m-hafnium(IV) oxide, Li substitutional on Hf (LiHf), charge -1, atom: O with 1 O at 1.49 Å, 1 Li at 2.09 Å and 1 Hf at 2.15 Å, 2.1 Å from the defect; HSE06 ΔSCF on r2SCAN geometries (remark: such values missed their lab check); O 1s binding energy shift with respect to the corresponding site in the pristine bulk 1.67 eV; O 1s XPS chemical shift vs. the mean of all oxygen sites in the defect-free crystal 1.42 eV
α-cristobalite SiO2(101) with 4.9 single silanols per nm², O atom (in C4H12NO3Si; bonded to C and O; accepting an H bond from O) of the adsorbed product of the step O-SiMe2(NMe2)* + O3 → O-SiMe(NMe2)(CH2-OOOH)* (earlier: SiMe2(NMe2)2 binds at O-H and loses NMe2 as HNMe2), coverage 0.61 per nm²; PBEsol ΔSCF on r2SCAN+rVV10 geometries (remark: not checked against measurements; the product may have lower forms); ΔE_B(O 1s) relative to O-bound O in O3 gas -2.47 eV